Computed values

With PET-OMAD-S (machine-learned potential), we obtain for cubic Lu₂Pt₂O₇ (space group No. 227) (-2.4% isotropic strain within the (111) plane) an energy relative to the unstrained structure of 15.90 meV atom⁻¹ and a ⟨σ∥⟩ (tension positive) of -9.751 GPa. With hybrid DFT (HSE06), we obtain for trigonal NbVInC (space group No. 164) a lowest optical phonon frequency at Γ (imaginary shown as negative) of 69.26 cm^-1. In the lab, Al (Fm-3m) shows a transverse speed of sound of 3.08 km/s (293 K, isotropic solid) and a Debye temperature of 398 K (representative value). With DFT-PBEsol, we obtain for Al a vt (polycrystal) of 3.567 km/s and a Debye temperature from elastic constants of 469.4 K. Calculations on Mg2Zn3Se2O3 (space group P1) (on the lattice of Mg2Zn3S2O3) with mBJ yield a calculated smallest direct gap of 2.875 eV.